First-principles data

amorphous SiO2 with 4.1 OH per nm², band of the torsion of OH bonded to Si (mixed with the motion of the slab's own bonds; skeletal bend at Si bonded to four O; one mode per cell) at the reacting site before the step O-H* + (O)2Hf(C5H5)(NMe2)* → (O)3Hf(C5H5)* + HNMe2 (earlier: HfCp(NMe2)3 binds at O-H and loses NMe2 as HNMe2, then the grafted group loses NMe2 as HNMe2 to another O-H), 1.5 nm² cell
functional: r2SCAN+rVV10
remark: not checked against measurements; one small patch, and a learned potential made the glass; less sure, as it couples to atoms that were held
infrared intensity per cell for polarization perpendicular to the surface: 3.3 km/mol